Computed values

- NbMo3Se6Te2 (space group P3m1), neutral Se interstitial, 36-atom cell: r2SCAN N(E) within ~0.4 eV of E_F 0.251 states/eV per atom
- Fe₄Co₅Ni₇ (space group P2/m), zinc atom occupying an iron lattice site (site 4 of 4), substitution level 1/8: PBEsol N(E) within ~0.4 eV of E_F 0.952 states/eV per atom, degree of spin polarisation around E_F -45.38 %, net μ_spin per cell 42.2 μB, maximum spin magnetic moment on a single atom 2.706 μB
- CrNiGe (space group Cmcm), neutral germanium antisite on the chromium site, 24-atom supercell: r2SCAN N(E) within ~0.4 eV of E_F 0.449 states/eV per atom, degree of spin polarisation around E_F -2.10 %, net μ_spin per cell 2.245 μB, maximum spin magnetic moment on a single atom 3.026 μB
- WMoRhAl5 (space group P4/mmm), Zn substituting for Al (next to 6 Al, 2 Mo, 2 Rh and 2 W), 1 in 20: PBEsol N(E) within ~0.4 eV of E_F 0.671 states/eV per atom